DFT results

Calculations on Bi<sub>2</sub>NiGeO<sub>6</sub> in R3 with r2SCAN+U yield a Bi 6s electron count per atom (filled states) of 1.8, a band center ε_6s − E<sub>VBM</sub> of occupied Bi states of -8.36 eV, a Bi 6p electron count per atom (filled states) of 1.3, a band center ε_6p − E<sub>VBM</sub> of occupied Bi states of -3.70 eV, a Ni 3d electron count per atom (filled states) of 8.2 and a band center ε_3d − E<sub>VBM</sub> of occupied Ni states of -2.80 eV.